First-principles data

Hf3Si2 (P4/mbm, tetragonal), Cd-on-Hf substitution (CdHf) (4-fold site), Cd doping level: 8.33%
functional: r2SCAN+rVV10
DOS within ~0.4 eV of E_F: 0.479 states/eV per atom

GeSiCSn (Pmm2), (010) surface, 5.6 Å film
functional: r2SCAN+D3(BJ)
computed energy gap: 0.00 eV

Ru2Rh3Pt4 (C2/m, monoclinic)
functional: BEEF-vdW
DOS within ~0.2 eV of E_F: 1.304 states/eV per atom

MgCdZnO3 (P-4m2, tetragonal)
functional: DD-PBE0
computed max. energy gap near E_F: 2.857 eV
computed energy gap between occupied and unoccupied states: 2.857 eV

Mg3ZrCu4 (R-3m, rhombohedral), Mo-on-Zr substitution (MoZr), substituted fraction x = 1/4
functional: HSE06
remark: doubtful: it includes the strain energy of another functional's geometry
ΔE_sub: 1.88 eV

Mg4Pt2PdAg (R-3m, rhombohedral)
functional: r²SCAN
a: 4.494 Å
lattice parameter c: 22.05 Å
density: 9.063 g/cm³
nearest-neighbor distance averaged over all atoms: 2.722 Å
smallest interatomic separation: 2.705 Å

(11-20)-oriented SrMg2Cu2Sn2 surface (R-3m, rhombohedral), film 11.2 angstroms in thickness
functional: PBEsol
vacuum work function: 3.90 eV

Y4BiAs2Se (P2/m, monoclinic), Lu-on-Y substitution (LuY) (next to 3 As, 2 Bi and 1 Se), substituted fraction x = 1/16
functional: HSE06
DOS within ~0.4 eV of E_F: 0.235 states/eV per atom

BaSn2O3 (Imma, orthorhombic)
functional: r²SCAN
atomic volume: 21.5 Å^3/atom

CuAu-type NiPt, Cr-on-Pt substitution (CrPt), substituted fraction x = 1/16
functional: GAM
DOS within ~0.4 eV of E_F: 1.413 states/eV per atom
spin polarisation in the vicinity of the Fermi level: -44.90 %
net spin magnetic moment per cell: 19.86 μB
maximum site-projected spin moment: 2.673 μB

Sc8P3S4O (R-3m, rhombohedral), Se-on-P substitution (SeP), substituted fraction x = 1/6
functional: r²SCAN
a: 7.318 Å
lattice parameter c: 18.03 Å
average distance from the dopant site to its 6 nearest neighbors: 2.665 Å
lattice volume change on a per-atom basis: 0.509 %

(11-20)-oriented Zr3C surface (R-3m, rhombohedral), film 9.7 angstroms in thickness
functional: LDA
remark: doubtful: it includes the strain energy of another functional's geometry
E_surf: 2.24 J m-2

(110)-oriented TiVMoCo surface (F-43m, cubic), film 10.5 angstroms in thickness
functional: HISS
computed energy gap: 0.00 eV

Ba2SiS4 (P2_1/m, monoclinic)
functional: revM11
computed energy gap: 8.91 eV

LiAlP2S6, two-dimensional structure
functional: PBEsol
valence band maximum below the vacuum level: 6.50 eV

(001)-oriented tetragonal rutile VO2 surface, film 7.0 angstroms in thickness
functional: PBEsol
magnetic moment: 0.20 μB/atom